a free-standing (001) film of 6 cation layers cut from polar orthorhombic (Pca21) HfO2, polar axis c, 1×2 cell, with 2 × (OH⁻ added on the positive face and H⁺ added on the negative face), doped with 2 Al for Hf and 1 O vacancy per 52 Å² cell, dopants in the outermost cation layer at the polarization's positive face
functional: one-shot HSE06 on r²SCAN+rVV10 orbitals and geometries
remark: the same calculation in r2SCAN+rVV10 missed its lab check; includes a lasting rearrangement of the host; the doped film is only metastable with the dopants in the middle
dopant segregation energy referenced to the central layers of the film (negative values favour segregation): -0.591 eV per Al